Crystal & Space group & Case & Functional & Result \\
\hline
rhombohedral Ti2AuC & R3m & - & rev-vdW-DF2 & formation energy -0.69 eV/atom \\
WC-type molybdenum phosphide & - & - & HISS & lowest optical phonon at the zone centre (negative if imaginary) 434.0 cm⁻¹ \\
cubic CaScZn4 & F-43m & at the lattice parameters of CaYZn4 & r²SCAN & calculated band gap 0.00 eV \\
hexagonal Ti4AuInC2 & P-6m2 & - & PBEsol & calculated band gap 0.00 eV \\